Calculated properties

* amorphous InGaZnO4 (cooled at 270 K/ps), O atom (bonded to 1 In, 1 Ga and 1 Zn; 3.52 Å from the defect) at an O vacancy holding one H (charge +1; as H on metal; the missing O was bonded to 1 In, 1 Ga and 2 Zn; nearest metals Ga at 1.9 Å, Zn at 2.4 Å, Zn at 2.5 Å, In at 2.8 Å and Ga at 3.3 Å): HSE06 on r2SCAN geometries (remark: such values missed their lab check; a learned potential made the glass) quadrupole coupling C_Q of ¹⁷O -4.90 MHz